Computed values

r²SCAN predicts that AlB4P4Sb (I-4) has a theoretical band gap Eg of 1.29 eV.
HSE06 predicts that h-BN (P63/mmc) (at 2 GPa) has a theoretical band gap Eg of 5.44 eV. When BN (h-BN, P63/mmc) at ambient pressure is measured, the band gap is 6.1 eV.
LDA gives TaNbCSe2 (C2/m) a theoretical band gap Eg of 0.00 eV.
PBEsol gives Ga2Ge2O7 (C2/m) (on the lattice of Sc2Ge2O7) a theoretical band gap Eg of 1.65 eV.
DD-r²SCANH predicts that AgCuFr2O4 (Amm2) (+3% uniaxial strain along [100]) has a theoretical band gap Eg of 3.78 eV.
HISS gives GaIn2AsSb2 (P-4m2) (at 4 GPa) a theoretical band gap Eg of 0.90 eV.
r²SCAN predicts that NbNi2 (Fd-3m) has a theoretical band gap Eg of 0.00 eV.
r²SCAN gives ScRhPt2 (P4/mmm) (-2% uniaxial strain along [100]) a theoretical band gap Eg of 0.00 eV.
r²SCAN gives Hg2Cd3MgTe6 (P3m1) (+1.2% uniaxial strain along [1-100]) a theoretical band gap Eg of 0.44 eV.
HSE12s gives Ta (Im-3m) (+6.75% shear strain between [110] and [001]) a theoretical band gap Eg of 0.00 eV. In experiments on unstrained Ta (Im-3m), the band gap is 0 eV (a metal, no gap).
LDA+SOC gives ordered VS0.5Te1.5 (P-3m1) a theoretical band gap Eg of 0.00 eV.
MS-PBEl predicts that BaCO3 (R32) has a theoretical band gap Eg of 4.90 eV.
RS-DDH predicts that TiK2TeO6 (Fm-3m) (on the lattice of K2HfTeO6) has a theoretical band gap Eg of 2.61 eV.
HSE12 predicts that MnP-type VS has a theoretical band gap Eg of 0.00 eV.
r²SCAN predicts that PbIn2SrCl6 (R3) has a theoretical band gap Eg of 3.60 eV.
HSEsol predicts that Ca2H2BrI (P4mm) (on the lattice of Sr2H2BrI) has a theoretical band gap Eg of 3.89 eV.
LDA gives SiSeH2 (Cm) a theoretical band gap Eg of 1.62 eV.
HSE06 gives Ba3BN3 (P4/mmm) a theoretical band gap Eg of 1.39 eV.
PBEsol gives Al5ScN6 (P31m) (on the lattice of GaAl5N6) a theoretical band gap Eg of 3.96 eV.
HSE06 gives Al2Co2Si (C2/m) a theoretical band gap Eg of 0.00 eV.
HSE06 predicts that RbNaMgO2 (C2/c) (+3% biaxial strain in the (001) plane, other dimensions held) has a theoretical band gap Eg of 3.90 eV.
r²SCAN predicts that ordered AlP0.25As0.25Sb0.5 (R3m) (+1.2% shear strain between [1-100] and [11-20]) has a theoretical band gap Eg of 0.82 eV.
HSE06 predicts that ordered Ta0.5Nb0.5Co2Al3 (I4/mmm) (+1% biaxial strain in the (100) plane, other dimensions held) has a theoretical band gap Eg of 0.00 eV.
PBEsol predicts that Al6GaAs5P2 (R3m) has a theoretical band gap Eg of 1.20 eV.
PBEsol+SOC predicts that GdOF (P4/nmm) has a theoretical band gap Eg of 2.20 eV.
r²SCAN+SOC gives FeB (P-6m2) a theoretical band gap Eg of 0.00 eV. Measurements on FeB (Pnma) find a band gap of 0 eV (a metal, no gap).
evGW0@PBEsol gives AuBS2 (P2_1) a theoretical band gap Eg of 1.49 eV.
r²SCAN predicts that AuV (P4/nmm) has a theoretical band gap Eg of 0.00 eV.
r²SCANh predicts that PdKRbBr4 (Pmmm) (at 1.5 GPa) has a theoretical band gap Eg of 2.26 eV.
HISS gives Mg2Cd3S5 (Imm2) a theoretical band gap Eg of 3.21 eV.
LDA (VWN) predicts that C15 Ni2Y (on the lattice of CmNi2) has a theoretical band gap Eg of 0.00 eV.
M08-SO gives cassiterite (SnO2) (+1% biaxial strain in the (100) plane) a theoretical band gap Eg of 6.04 eV. When SnO2 (P42/mnm) is measured, the band gap is 3.6 eV (n-type).